Calculated properties

Compound, Space group, Case, Theory, Remark, Theoretical band gap [eV], measured
moganite (silicon(IV) oxide), C2/c, +3% isotropic strain within the (100) plane, HSE12s, doubtful, 7.8, "unstrained SiO2 (amorphous, fused silica): band gap 9.0 eV (298 K)"
Mg2SiSe4, I-42m, -, r²SCAN+SOC, -, 3.3, -
AuLaO₃, R-3c, -, MS-PBEl, -, 0.0, -
CrAuSe4, P2/m, -, DFT-HSE06, -, 0.6, -
ZrPtCuAl, F-43m, -, DFT-HSE06, -, 0.0, -
KLi2LaP2, P-3m1, -, GW (G₀W₀@PBE), -, 1.6, -
AlInCu₂S₂Se₂, C2, -, revTPSS, -, 0.7, -
Ga₃BN₂P₂, P-4m2, -, OFR2, -, 0.3, -